Simulation summary

Crystal; Space group; Case; Theory; Remark; Substitution energy [eV]
Ag2In; P-6m2; point defect Al(In) (site 1 of 3), 1 in every 16 substituted; hybrid DFT (HSE06); doubtful: it includes the strain energy of another functional's geometry; 0.05
D022 Pd3Ta; -; point defect Nb(Ta), 1 in every 9 substituted; PET-OMat-S (machine-learned potential); -; 0.24